Task: estimate the HSE06 result for the Sc₂CuGa₃(112̄0) surface (#156) (slab thickness = 6.3 Å) (remark: doubtful: it includes the strain energy of another functional's geometry).
Answer: surface energy 1.51 J/m²

Q: What does optB88-vdW give for Ga substituting for Pb (site 2 of 2) in Pb3O4 (Pbam) (1 in 12) (remark: doubtful: it includes the strain energy of another functional's geometry)?
A: The substitution energy is 0.03 eV.

Task: estimate the vdW-DF-cx result for the Mg₃La₃Ir₂Au(101̄0) surface (#189) (slab thickness = 13.1 Å).
Answer: calculated band gap 0.00 eV

Task: estimate the HSE06 result for AgCdAlTe3 (Cm).
Answer: lattice constant a 14.93 Å, lattice constant b 4.455 Å, lattice constant c 6.479 Å, density 5.389 g/cm³, mean distance to the nearest neighbour 2.676 Å and β of the conventional cell 115.7 °

Q: What does r2SCAN+rVV10 give for a neutral missing iron atom (VFe) in LaFeO₃ (#74) (40-atom simulation cell)?
A: The density of states within about 0.4 eV of the Fermi level is 0.211 states/eV per atom, the spin polarisation near the Fermi level is -1.11 %, the net spin moment of the cell is 31.49 μB and the largest spin moment on one atom is 3.890 μB.

Task: estimate the PBEsol result for a neutral K vacancy in KIBr2 (R-3m) (28-atom cell, from the pure elements).
Answer: formation energy 4.06 eV

Task: estimate the r2SCAN+rVV10 result for CaPdAuGa₂ (#129).
Answer: volume 19.1 Å³ per atom

Task: estimate the HSE06 result for a neutral P-on-Al antisite (site 1 of 2) in Ga3Al3PAs5 (Pmm2) (24-atom cell, from the pure elements) (remark: doubtful: it includes the strain energy of another functional's geometry).
Answer: formation energy 3.34 eV

Q: What does HSE06 give for the (110) surface of Nb5Mo4 (I4/mmm) (13.6 Å film)?
A: The calculated band gap is 0.00 eV.

Q: What does SCAN+rVV10 give for Sr₃In₃SnGe₂H₃ (#146)?
A: The volume is 22.4 Å³ per atom.

Q: What does r2SCAN give for MgZn2CdSSeTe2 (P1)?
A: The calculated band gap is 1.88 eV.

Q: What does TASK give for ZrTi₃O₈ (#6)?
A: The calculated band gap is 3.47 eV.

Task: estimate the r2SCAN result for a neutral Ti vacancy (site 1 of 3) in Hf2Ti3Al2C3 (R3m) (40-atom cell).
Answer: mean outward shift of the defect site's first shell of neighbours 0.078 Å and largest shift of a host atom 0.078 Å

Task: estimate the HSE06 result for the RuFe₂Al₃(110) surface (#123) (slab thickness = 6.2 Å) (remark: doubtful).
Answer: work function 4.64 eV

Task: estimate the PBEsol result for Nb₆RhAu (#200).
Answer: density of states within about 0.4 eV of the Fermi level 1.009 states/eV per atom

Task: estimate the r2SCAN result for platinum-site hafnium (HfPt) in fluorite-type PtIn₂ (substituted fraction x = 1/8).
Answer: substitution energy 3.40 eV

Task: estimate the rev-vdW-DF2 result for a neutral La vacancy in LaRhSi2 (P21/m) (32-atom cell, from the pure elements) (remark: doubtful: it includes the strain energy of another functional's geometry).
Answer: formation energy 3.94 eV

Q: What does r2SCAN-L give for Ta substituting for Hf in MnHfF6 (Fm-3m) (1 in 4)?
A: The net spin moment of the cell is 21 μB and the largest spin moment on one atom is 4.633 μB.

Q: What does r2SCAN give for Fe₂IrRh₆ (#12)?
A: The shortest distance between two atoms is 2.621 Å.

Q: What does PBEsol+DMFT give for DyNi₂P₂ (#139)?
A: The largest lasting moment of a d shell in the paramagnet is 0.020 μB and the largest instantaneous moment of a d shell is 0.964 μB.

Task: estimate the PBEsol result for Pt₃Ni₄ (#166).
Answer: transverse speed of sound in a polycrystal 2.348 km/s and elastic Debye temperature 336.4 K

Task: estimate the HSE06 result for the Sr₂ScO₃F(100) surface (#129) (slab thickness = 6.0 Å).
Answer: mean distance to the nearest neighbour 2.156 Å, distance between the film's outermost nuclei 4.209 Å and shortest distance between two atoms 1.955 Å

Q: What does PBEsol give for the (10-11) surface of Ag2CuAl2 (R-3m) (9.9 Å film)?
A: The work function is 4.20 eV.

Q: What does HSE06 give for Fe substituting for W (next to 7 Ta and 7 W) in Ta7W5 (Cmmm) (1 in 10)?
A: The density of states within about 0.4 eV of the Fermi level is 0.618 states/eV per atom.